Formula  Symmetry  Case  Functional  Remark  Result  experiment
cubic double perovskite Sr2AlTaO6  -  -2% uniaxial strain along [110]  DFT (r2SCAN)  -  density 6.792 g/cm³; mean distance to the nearest neighbour 2.069 Å; shortest distance from Sr to its first shell of neighbours 2.701 Å; longest distance from Sr to its first shell of neighbours 2.765 Å; mean transverse strain 0.487 %  -
Ga5N3As2  C2  -  DFT (r2SCAN)  -  density 5.914 g/cm³; mean distance to the nearest neighbour 2.070 Å; lattice constant a 10.98 Å; lattice constant b 4.963 Å; lattice constant c 7.800 Å; β of the conventional cell 134.4 °  -
HfNbMo2N4  P-3m1  P-3m1 order with 33% unlike pairs  DFT (PBEsol)  -  density 10.43 g/cm³; mean distance to the nearest neighbour 2.158 Å; lattice constant a 2.959 Å; lattice constant c 21.80 Å  -
Cd3STe2  Imm2  -  DFT (PBEsol)  -  density 5.619 g/cm³; mean distance to the nearest neighbour 2.625 Å; lattice constant a 4.438 Å; lattice constant b 13.33 Å; lattice constant c 6.239 Å; mean distance from the Cd site to its 4 nearest neighbours 2.719 Å  -
NaScSSe  R3m  -  DFT (PBEsol)  -  density 3.531 g/cm³; mean distance to the nearest neighbour 2.683 Å; lattice constant a 3.802 Å; lattice constant c 20.17 Å; mean distance from the Sc site to its 6 nearest neighbours 2.639 Å  -
AlV4Mo5  P4/mmm  -  DFT (r2SCAN)  -  density 8.122 g/cm³; mean distance to the nearest neighbour 2.645 Å; lattice constant a 3.078 Å; lattice constant c 15.34 Å; mean distance from the V site to its first shell of neighbours 2.764 Å  -
HgS  P3m1  -  DFT (r2SCAN)  -  density 7.413 g/cm³; mean distance to the nearest neighbour 2.566 Å; lattice constant a 4.193 Å; lattice constant c 27.38 Å; mean distance from the Hg site to its 4 nearest neighbours 2.567 Å  HgS (phase not stated): density = 7.73 g/cm³
NbGe  Immm  -  DFT (r2SCAN)  -  density 7.794 g/cm³; mean distance to the nearest neighbour 2.580 Å; lattice constant a 3.428 Å; lattice constant b 5.195 Å; lattice constant c 7.922 Å; mean distance from the Nb site to its 6 nearest neighbours 2.691 Å  -
ScSi2  I4/mmm  -  DFT (r2SCAN)  -  density 3.338 g/cm³; mean distance to the nearest neighbour 2.615 Å; lattice constant a 3.297 Å; lattice constant c 9.256 Å; shortest distance from Sc to another atom 2.798 Å  -
FeNi3S4  P-43m  +2% biaxial strain in the (001) plane  DFT (PBEsol)  -  density 4.541 g/cm³; mean distance to the nearest neighbour 2.163 Å; shortest distance from Fe to its first shell of neighbours 2.150 Å; longest distance from Fe to its first shell of neighbours 2.150 Å; strain normal to the (001) plane -1.000 %  -
Al2NiCu2  I4/mmm  -  DFT (PBEsol)  -  density 6.613 g/cm³; mean distance to the nearest neighbour 2.494 Å; lattice constant a 2.942 Å; lattice constant c 13.91 Å; mean distance from the Ni site to its 14 nearest neighbours 2.666 Å  -
C6H6In2F2Se4  P-1  at 1 GPa  HSE06+D3  -  density 3.451 g/cm³; mean distance to the nearest neighbour 1.431 Å; mean distance from the Se site to its first shell of neighbours 1.471 Å  -
Cr2C  I4/mcm  -  DFT (PBEsol)  -  density 7.362 g/cm³; mean distance to the nearest neighbour 2.109 Å; lattice constant a 4.837 Å; lattice constant c 4.473 Å; mean distance from the C site to its 10 nearest neighbours 2.135 Å  -
YTaN2O  Pmc2_1  at 20 GPa  hybrid DFT (HSE06)  -  density 9.110 g/cm³; mean distance to the nearest neighbour 2.004 Å; shortest distance from N to its first shell of neighbours 1.904 Å; longest distance from N to its first shell of neighbours 2.000 Å; change in volume -11.66 %  -
MnCoPtAl  F-43m  -0.5% biaxial strain in the (110) plane  DFT (PBEsol)  -  density 10.87 g/cm³; mean distance to the nearest neighbour 2.545 Å; shortest distance from Al to its first shell of neighbours 2.545 Å; longest distance from Al to its first shell of neighbours 2.564 Å; strain normal to the (110) plane 0.387 %  -
Na2RbAsF6  Fm-3m  -  hybrid DFT (HSE06)  -  density 2.694 g/cm³; mean distance to the nearest neighbour 2.338 Å; lattice constant a 9.244 Å; mean distance from the Na site to its 12 nearest neighbours 3.280 Å  -
Ni2Al3  I4/mmm  -  DFT (r2SCAN)  -  density 5.284 g/cm³; mean distance to the nearest neighbour 2.459 Å; lattice constant a 2.970 Å; lattice constant c 14.13 Å; mean distance from the Ni site to its 8 nearest neighbours 2.494 Å  Ni2Al3 (P-3m1): density = 4.9 g/cm³
TaNbCr4Mo2  P-4m2  -  DFT (r2SCAN)  -  density 9.956 g/cm³; mean distance to the nearest neighbour 2.630 Å; lattice constant a 4.297 Å; lattice constant c 6.087 Å; mean distance from the Cr site to its 8 nearest neighbours 2.633 Å  -
FeAg3  Pm-3m  -  DFT (r2SCAN)  not the ground state  density 9.611 g/cm³; mean distance to the nearest neighbour 2.851 Å; lattice constant a 4.032 Å; mean distance from the Fe site to its 12 nearest neighbours 2.851 Å  -
Ir4In3Sn3  P2/m  -  DFT (r2SCAN)  -  density 12.53 g/cm³; mean distance to the nearest neighbour 2.714 Å; lattice constant a 5.559 Å; lattice constant b 4.492 Å; lattice constant c 7.796 Å; β of the conventional cell 90.13 °  -
TiRuSb2O8  Amm2  -  DFT (r2SCAN)  -  density 5.716 g/cm³; mean distance to the nearest neighbour 1.957 Å; lattice constant a 5.383 Å; lattice constant b 3.777 Å; lattice constant c 14.87 Å; mean distance from the Sb site to its 6 nearest neighbours 2.270 Å  -
TaNbFe  Fmmm  -  DFT (r2SCAN)  -  density 11.77 g/cm³; mean distance to the nearest neighbour 2.584 Å; lattice constant a 5.159 Å; lattice constant b 8.443 Å; lattice constant c 8.545 Å; mean distance from the Fe site to its 10 nearest neighbours 2.586 Å  -
PtVMoTe6  Cm  -  r2SCAN+rVV10  -  density 8.045 g/cm³; mean distance to the nearest neighbour 2.673 Å; lattice constant a 14.16 Å; lattice constant b 3.688 Å; lattice constant c 9.102 Å; β of the conventional cell 105.8 °  -
Ni2C  P4_2/mnm  -  DFT (r2SCAN)  -  density 7.537 g/cm³; mean distance to the nearest neighbour 1.899 Å; lattice constant a 4.436 Å; lattice constant c 2.898 Å; mean distance from the C site to its 6 nearest neighbours 1.902 Å  -
Ba4Pt  Pm-3m  -0.75% biaxial strain in the (001) plane  DFT (r2SCAN)  -  density 4.818 g/cm³; mean distance to the nearest neighbour 3.434 Å; shortest distance from Pt to its first shell of neighbours 3.164 Å; longest distance from Pt to its first shell of neighbours 3.203 Å; strain normal to the (001) plane 0.481 %  -
Pt3Ag5  Cmmm  -  DFT (r2SCAN)  -  density 14.25 g/cm³; mean distance to the nearest neighbour 2.802 Å; lattice constant a 7.971 Å; lattice constant b 8.256 Å; lattice constant c 3.984 Å; mean distance from the Ag site to its 12 nearest neighbours 2.854 Å  -
Ga5Al3N5As3  Pm  -  DFT (r2SCAN)  -  density 4.881 g/cm³; mean distance to the nearest neighbour 1.943 Å; lattice constant a 7.225 Å; lattice constant b 3.446 Å; lattice constant c 9.900 Å; β of the conventional cell 91.61 °  -
CsRb3Gd4S8  R-3m  -  DFT (PBEsol)  -  density 4.816 g/cm³; mean distance to the nearest neighbour 2.905 Å; lattice constant a 8.140 Å; lattice constant c 22.98 Å; mean distance from the S site to its 3 nearest neighbours 2.769 Å  -
PtPd2Cu9  I4/mmm  I4/mmm order with 56% unlike pairs  DFT (r2SCAN)  -  density 10.88 g/cm³; mean distance to the nearest neighbour 2.596 Å; lattice constant a 5.198 Å; lattice constant c 22.14 Å  -
Pd2AuNiSn4  P-3m1  -  DFT (r2SCAN)  -  density 9.827 g/cm³; mean distance to the nearest neighbour 2.676 Å; lattice constant a 4.078 Å; lattice constant c 11.07 Å; mean distance from the Ni site to its 8 nearest neighbours 2.633 Å  -
La2Pt2In  P4/mbm  -  DFT (PBEsol)  -  density 10.89 g/cm³; mean distance to the nearest neighbour 2.945 Å; lattice constant a 7.845 Å; lattice constant c 3.880 Å; mean distance from the La site to its 6 nearest neighbours 3.031 Å  -
RhNiCu2Al4  Imma  -  DFT (r2SCAN)  -  density 6.478 g/cm³; mean distance to the nearest neighbour 2.519 Å; lattice constant a 5.851 Å; lattice constant b 5.901 Å; lattice constant c 11.78 Å  -